First-principles data

With PET-OMat-S (machine-learned potential), we obtain for cobalt niobium germanide (Co2NbGe2) (#139) a shear modulus (VRH average) of 61.16 GPa, an E_Hill of 164.0 GPa, a C11 of 240.4 GPa, a C12 of 137.4 GPa, a C13 of 131.3 GPa and a C33 of 267.5 GPa. Calculations on lead magnesium tin telluride (Pb2MgSn2Te5) (#166) with PET-OMat-S (machine-learned potential) yield a shear modulus (VRH average) of 18.30 GPa, an E_Hill of 47.42 GPa, a C11 of 59.34 GPa, a C12 of 24.63 GPa, a C13 of 30.93 GPa and a C33 of 55.88 GPa. With LDA, we obtain for silicon disulfide (#137) a shear modulus (VRH average) of 22.44 GPa, an E_Hill of 56.94 GPa, a C11 of 194.7 GPa, a C12 of -6.64 GPa and a C13 of 13.32 GPa. With PET-OMat-S (machine-learned potential), we obtain for Mg3ZnSeS2Te (Fmm2) a shear modulus (VRH average) of 18.84 GPa, an E_Hill of 50.03 GPa, a Γ-point frequency of the computational cell's topmost phonon branch of 349.4 1/cm, an energy relative to the Pmm2 ordering with 57% unlike pairs of -10.19 meV/atom, a ν_VRH of 0.328 and a polycrystalline longitudinal elastic wave velocity vl of 4.715 km/s. Calculations on the Sr-Pt-Cu-Ga compound SrPtCuGa2 (#129) with PET-MAD-S 1.6 (machine-learned potential) yield a shear modulus (VRH average) of 21.99 GPa, an E_Hill of 60.65 GPa, a C11 of 131.6 GPa, a C12 of 44.66 GPa, a C13 of 71.19 GPa and a C33 of 115.5 GPa. With PET-OMat-S (machine-learned potential), we obtain for ordered CdSe0.5Te0.5 (#160) a shear modulus (VRH average) of 14.18 GPa, an E_Hill of 37.89 GPa, a C11 of 61.04 GPa, a C12 of 28.42 GPa, a C13 of 25.52 GPa and a C33 of 65.99 GPa. With LDA, we obtain for MnCoNbSi2 (I-4m2) (remark: not the ground state; doubtful) a shear modulus (VRH average) of 73.75 GPa, an E_Hill of 199.3 GPa, a C11 of 294.4 GPa, a C12 of 181.9 GPa, a C13 of 193.2 GPa and a C33 of 279.9 GPa. With MACE-MPA-0 (machine-learned potential), we obtain for zirconium tantalum vanadium oxide (ZrTaV2O6) (#146) a shear modulus (VRH average) of 50.31 GPa, an E_Hill of 137.8 GPa, a C11 of 243.3 GPa, a C12 of 151.6 GPa, a C13 of 147.1 GPa and a C33 of 209.5 GPa. Calculations on zirconium titanium carbide (Zr2TiC2) (#127) with PET-OMAD-S (machine-learned potential) yield a shear modulus (VRH average) of 115.5 GPa, an E_Hill of 287.5 GPa, a C11 of 352.7 GPa, a C12 of 118.4 GPa, a C13 of 96.90 GPa and a C33 of 359.0 GPa. Calculations on TiZnCd2 (P4/mmm) with r2SCAN (remark: doubtful: differences from other cells or methods may come from unequal k-meshes, smearings or other settings) yield a shear modulus (VRH average) of 33.64 GPa, an E_Hill of 90.01 GPa, a C11 of 112.4 GPa, a C12 of 97.12 GPa, a C13 of 71.48 GPa and a C33 of 128.7 GPa. With PBEsol, we obtain for lanthanum molybdenum oxide (La6MoO12) (#148) a shear modulus (VRH average) of 53.84 GPa, an E_Hill of 142.2 GPa, a C11 of 205.2 GPa, a C12 of 107.3 GPa and a C13 of 87.73 GPa. Calculations on the Pt-Pd-Ni compound PtPd2Ni6 (#12) with MACE-MPA-0 (machine-learned potential) yield a shear modulus (VRH average) of 77.72 GPa, an E_Hill of 206.0 GPa, a ν_VRH of 0.325, a polycrystalline longitudinal elastic wave velocity vl of 5.184 km/s, a vt (polycrystal) of 2.638 km/s and a ΘD (elastic) of 378.7 K. Calculations on the Mn-Fe-Pt-Ga compound MnFePt4Ga2 (#123) with PBEsol yield a shear modulus (VRH average) of 70.26 GPa, an E_Hill of 189.9 GPa, a C11 of 276.9 GPa, a C12 of 196.5 GPa, a C13 of 166.8 GPa and a C33 of 299.7 GPa. Calculations on Cu2CdGeS3Te (#8) with MACE-MPA-0 (machine-learned potential) yield a shear modulus (VRH average) of 19.53 GPa, an E_Hill of 52.44 GPa, a ν_VRH of 0.342, a polycrystalline longitudinal elastic wave velocity vl of 4.057 km/s, a vt (polycrystal) of 1.987 km/s and a ΘD (elastic) of 235.4 K. Calculations on titanium iridium silicide (Ti2IrSi2) (#127) with SevenNet-0 (machine-learned potential) yield a shear modulus (VRH average) of 45.41 GPa, an E_Hill of 124.3 GPa, a C11 of 252.8 GPa, a C12 of 171.1 GPa, a C13 of 133.7 GPa and a C33 of 146.5 GPa. With EAM (force field), we obtain for the Co-Ni-Au compound CoNi12Au3 (#123) a shear modulus (VRH average) of 55.85 GPa, an E_Hill of 149.6 GPa, a C11 of 201.1 GPa, a C12 of 134.7 GPa, a C13 of 133.7 GPa and a C33 of 189.2 GPa. Calculations on the Sc-Ag-Sn compound ScAg4Sn (#216) with SevenNet-0 (machine-learned potential) yield a shear modulus (VRH average) of 20.27 GPa, an E_Hill of 56.22 GPa, a C11 of 101.5 GPa, a C12 of 73.23 GPa, a C44 of 25.82 GPa and a ν_VRH of 0.387. Calculations on calcium rhodium germanide (CaRh3Ge2) (#191) with HISS yield a shear modulus (VRH average) of 86.75 GPa, an E_Hill of 220.2 GPa, a C11 of 244.6 GPa, a C12 of 73.98 GPa, a C13 of 126.2 GPa and a C33 of 330.5 GPa. With MACE-MPA-0 (machine-learned potential), we obtain for AlZn2SbO6 (#146) a shear modulus (VRH average) of 87.81 GPa, an E_Hill of 227.7 GPa, a C11 of 336.2 GPa, a C12 of 146.6 GPa, a C13 of 110.9 GPa and a C33 of 281.7 GPa. With Stillinger-Weber (force field), we obtain for Zn2HgS2Te (#44) a shear modulus (VRH average) of 27.17 GPa, an E_Hill of 73.08 GPa, a ν_VRH of 0.345, a polycrystalline longitudinal elastic wave velocity vl of 4.374 km/s, a vt (polycrystal) of 2.129 km/s and a ΘD (elastic) of 246.4 K. With MACE-MPA-0 (machine-learned potential), we obtain for cesium scandium cadmium chloride (CsScCdCl6) (#149) a shear modulus (VRH average) of 5.13 GPa, an E_Hill of 13.48 GPa, a C11 of 24.62 GPa, a C12 of 11.22 GPa, a C13 of 7.33 GPa and a C33 of 13.62 GPa. With r2SCAN, we obtain for the Ni-Cu-Al compound NiCu6Al7 (#10) a shear modulus (VRH average) of 44.60 GPa, an E_Hill of 121.1 GPa, a ν_VRH of 0.357, a polycrystalline longitudinal elastic wave velocity vl of 5.847 km/s, a vt (polycrystal) of 2.757 km/s and a ΘD (elastic) of 395.8 K. Calculations on ordered CdS0.5Te0.5 (#26) with r2SCAN yield a shear modulus (VRH average) of 14.99 GPa, an E_Hill of 40.82 GPa, a ν_VRH of 0.362, a polycrystalline longitudinal elastic wave velocity vl of 3.611 km/s and a vt (polycrystal) of 1.679 km/s. With r2SCAN, we obtain for zirconium nitride (Zr3N) (#182) (keeping the Zr3O lattice) a shear modulus (VRH average) of 67.89 GPa, an E_Hill of 177.2 GPa, a C11 of 240.8 GPa, a C12 of 118.8 GPa, a C13 of 94.71 GPa and a C33 of 263.5 GPa.